| Compound | Symmetry | System | Method | Remark | Surface energy [J/m2] |
|---|---|---|---|---|---|
| hexagonal ZnPdY | P-62m, No. 189 | (10-10) surface plane, 12.5 Å film | PBEsol | - | 1.50 |
| tetragonal Ag2KPSe4 | I-42m, No. 121 | (100) surface plane, 3.4 Å film | PET-OMat-S+D3(BJ) (machine-learned potential) | - | 0.31 |
| tetragonal NiNb | P4/mmm, No. 123 | (110) surface plane, 13.4 Å film | PET-OMat-S (machine-learned potential) | - | 2.15 |
| Ba3Mg2Zn | P4/mmm | (101) surface, 11.7 Å film | LDA | doubtful: it includes the strain energy of another functional's geometry | 0.82 |